Computed values

amorphous SiO$_{2}$ surface with an OH density of 4.1 nm⁻², reaction Mo(CO)6 → Mo(CO)5* + CO at a full inhibitor layer of 1,2,4-triazole (bound by triazole + OH* → C2H2N3* + H2O; 3.4 per nm²), 1.45 nm² surface unit cell, gas-phase pressure of 10 Pa by transition-state theory on optB88-vdW//r²SCAN+rVV10 (remark: not checked against measurements; one patch of a glass that a learned potential made; the slab has a lower form; with estimated vibrations) → log10 of the rate constant from the adsorbed state in s⁻¹ at 250 °C -4.2